crystal; symmetry; case; method; remark; result
Bi3MnPRu; Pm; -; PBEsol; not the ground state; mean atomic volume 21.3 Å³/atom
L12 Ir3V; -; Li_V center, 1 in 8; PBEsol; -; substitutional energy 1.51 eV
FeCo6Al5; C2/m; Cd substituting for Al (site 3 of 3), 1 in 15; r2SCAN; -; substitutional energy 2.78 eV
Al4As3In2Sb3; P1; Sn_As center (next to 3 Al and 1 In), 1 in 6; HSE06; -; "calculated largest eigenvalue gap in the neighborhood of the Fermi level 0.598 eV; calculated E_LUMO − E_HOMO 0.000 eV"
As4Te3; R-3m; P_As center (3-fold site), 1 in 16; LDA; doubtful; electronic density of states near the Fermi level (within about 0.4 eV) 0.238 states/eV per atom
WMo2Ge6; Immm; (010) surface, 16.4 Å film; r2SCAN; -; vacuum work function 4.51 eV
Y4GaScN6; C2/m; -; BEEF-vdW; -; conduction-band effective mass 0.28 m_0
Cs4O4Ru; C2/m; -; BEEF-vdW; doubtful; hole conductivity effective mass (directional harmonic mean) 3.971 m_0